Calculated properties

When calcite-type aluminium orthoborate is calculated with G0W0 from r2SCAN, the calculated spin-orbit-corrected G0W0 minimum direct gap is 9.58 eV and the calculated energy difference between the lowest direct and fundamental quasiparticle gaps (G₀W₀ including spin–orbit coupling) is 0.13 eV.
When zircon-type lutetium orthophosphate (I41/amd) is calculated with G0W0 from r2SCAN (with r2SCAN's spin-orbit coupling added), the calculated spin-orbit-corrected G0W0 minimum direct gap is 9.23 eV and the calculated energy difference between the lowest direct and fundamental quasiparticle gaps (G₀W₀ including spin–orbit coupling) is 0.02 eV.
We ran G0W0 from r2SCAN (with r2SCAN's spin-orbit coupling added) on GaHgSi5As3 (P1) and found that its calculated spin-orbit-corrected G0W0 minimum direct gap is 1.90 eV and its calculated energy difference between the lowest direct and fundamental quasiparticle gaps (G₀W₀ including spin–orbit coupling) is 0.48 eV.
When Ba2Ge (Pnma) is calculated with G0W0 from r2SCAN (with r2SCAN's spin-orbit coupling added), the calculated spin-orbit-corrected G0W0 minimum direct gap is 0.33 eV and the calculated energy difference between the lowest direct and fundamental quasiparticle gaps (G₀W₀ including spin–orbit coupling) is 0.00 eV.
We ran G0W0 from r2SCAN (with r2SCAN's spin-orbit coupling added) on ZnRb4P2 (R-3m) and found that its calculated spin-orbit-corrected G0W0 minimum direct gap is 2.08 eV and its calculated energy difference between the lowest direct and fundamental quasiparticle gaps (G₀W₀ including spin–orbit coupling) is 0.13 eV.
When BaGe2Te5 (I-42m) is calculated with G0W0 from r2SCAN (with r2SCAN's spin-orbit coupling added), the calculated spin-orbit-corrected G0W0 minimum direct gap is 1.84 eV and the calculated energy difference between the lowest direct and fundamental quasiparticle gaps (G₀W₀ including spin–orbit coupling) is 0.13 eV.
We ran G0W0 from r2SCAN (with r2SCAN's spin-orbit coupling added) on Ga3ZnKP4 (P3m1) and found that its calculated spin-orbit-corrected G0W0 minimum direct gap is 2.01 eV and its calculated energy difference between the lowest direct and fundamental quasiparticle gaps (G₀W₀ including spin–orbit coupling) is 0.20 eV.
When rutile germanium oxide (P42/mnm) is calculated with G0W0 from r2SCAN (with r2SCAN's spin-orbit coupling added), the calculated spin-orbit-corrected G0W0 minimum direct gap is 4.40 eV and the calculated energy difference between the lowest direct and fundamental quasiparticle gaps (G₀W₀ including spin–orbit coupling) is 0.00 eV.
We ran G0W0 from r2SCAN (with r2SCAN's spin-orbit coupling added) on PbCs2Ge (C2) and found that its calculated spin-orbit-corrected G0W0 minimum direct gap is 1.69 eV and its calculated energy difference between the lowest direct and fundamental quasiparticle gaps (G₀W₀ including spin–orbit coupling) is 0.05 eV.
We ran G0W0 from r2SCAN (with r2SCAN's spin-orbit coupling added) on mercury titanate (R-3) and found that its calculated spin-orbit-corrected G0W0 minimum direct gap is 2.92 eV and its calculated energy difference between the lowest direct and fundamental quasiparticle gaps (G₀W₀ including spin–orbit coupling) is 0.02 eV.
We ran G0W0 from r2SCAN (with r2SCAN's spin-orbit coupling added) on MoNb3PbRbO12 (R3m) and found that its calculated spin-orbit-corrected G0W0 minimum direct gap is 3.73 eV and its calculated energy difference between the lowest direct and fundamental quasiparticle gaps (G₀W₀ including spin–orbit coupling) is 0.05 eV.
When Si4BC4P (R3m) is calculated with G0W0 from r2SCAN, the calculated spin-orbit-corrected G0W0 minimum direct gap is 3.13 eV and the calculated energy difference between the lowest direct and fundamental quasiparticle gaps (G₀W₀ including spin–orbit coupling) is 1.98 eV.
When Be2MgS3 (Cc) is calculated with G0W0 from r2SCAN, the calculated spin-orbit-corrected G0W0 minimum direct gap is 6.15 eV and the calculated energy difference between the lowest direct and fundamental quasiparticle gaps (G₀W₀ including spin–orbit coupling) is 0.27 eV.
When SnIn2ZnP4 (Pmn21) is calculated with G0W0 from r2SCAN (with r2SCAN's spin-orbit coupling added), the calculated spin-orbit-corrected G0W0 minimum direct gap is 1.56 eV and the calculated energy difference between the lowest direct and fundamental quasiparticle gaps (G₀W₀ including spin–orbit coupling) is 0.00 eV.
We ran G0W0 from r2SCAN (with r2SCAN's spin-orbit coupling added) on ZnTeO4 (P2/c) and found that its calculated spin-orbit-corrected G0W0 minimum direct gap is 3.51 eV and its calculated energy difference between the lowest direct and fundamental quasiparticle gaps (G₀W₀ including spin–orbit coupling) is 0.34 eV.
When Ga4ZnSb4Te (P1) is calculated with G0W0 from r2SCAN (with r2SCAN's spin-orbit coupling added), the calculated spin-orbit-corrected G0W0 minimum direct gap is 0.81 eV and the calculated energy difference between the lowest direct and fundamental quasiparticle gaps (G₀W₀ including spin–orbit coupling) is 0.00 eV.